First-principles data

r2SCAN run on In-Ga-Zn oxide (amorphous, 2:3:1 metal atomic ratio), O atom (bonded to 1 In and 2 Ga; 3.39 Å from the defect) at interstitial H (charge +1; as a hydroxyl; nearest metals Ga at 2.4 Å, Ga at 2.6 Å, In at 2.7 Å, Ga at 2.8 Å and Ga at 3.0 Å) (remark: such values missed their lab check; a learned potential made the glass) finished: nuclear quadrupole coupling constant C_Q of ¹⁷O = 5.25 MHz, quadrupolar asymmetry parameter η_Q = 0.04
LAK + defect scattering theory run on Al6Re [Cmcm], interstitial N next to a vacancy of Re (remark: not checked against measurements; only the initial slope, as a whole at.% may add far less; another form has nearly the same energy) finished: orientationally averaged specific residual resistivity (dilute limit) = 148 μΩ cm per at.%
G0W0 from r2SCAN + r2SCAN+rVV10 relaxation energies run on 1T-HfS2, gold interstitial defect (Au_i) (remark: a lower state may be missing; spin-orbit coupling matters here, and is left out; less sure for a partly filled d or f shell; a charge may not be stable; not converged with the cell's size; not checked against measurements) finished: (+1/+2) thermodynamic transition level above the valence band edge = 0.41 eV
r2SCAN molecular dynamics run on initially bare Ge(100), with buckled dimers (p(2×2)), then modified (added Br: 6.3 per nm²), recoil ejection of Br from the surface, kick along the outward normal to the Br atom, which has 1 Br-Ge bond to the surface and is outermost, 1.28 nm² cell at 0 K (remark: this method missed its lab check on differences between elements' cohesive energies; from the kinematics of one elastic head-on hit from behind, so not a sputtering threshold) finished: minimum incident He ion energy to reach the recoil threshold = 20.6 eV, minimum incident Ne ion energy to reach the recoil threshold = 5.83 eV, minimum incident Ar ion energy to reach the recoil threshold = 4.22 eV, minimum incident Kr ion energy to reach the recoil threshold = 3.75 eV, minimum incident Xe ion energy to reach the recoil threshold = 3.99 eV, electron energy at which the maximum energy transfer T_max equals the threshold recoil energy = 122 keV